DFT results

According to WC, Sc3FeO6 (Cmc21) (spins alternating (001) planes) (remark: doubtful: it includes the strain energy of another functional's geometry) has an energy difference E − E(FM start) of -26.70 meV per Fe atom.
At the PBEsol level, HfZr$_{3}$GeO$_{10}$ (R3m, rhombohedral) shows a volume per atom of 10.5 A^3/atom.